hexagonal W$_{8}$Ir$_{2}$PtC$_{7}$ (space group P-6m2) / DFT-r2SCAN / volume: 11 Å³ per atom
monoclinic Na$_{3}$TlF$_{6}$ (space group P2$_{1}$/c) / r2SCAN+rVV10 / volume: 14 Å³ per atom
NaCe2Y5Th2N10 (space group P3m1) / DFT-r2SCAN / volume: 16 Å³ per atom
tetragonal Ir$_{19}$Al$_{17}$Si$_{25}$ (space group I-4m2) / DFT-r2SCAN / volume: 15 Å³ per atom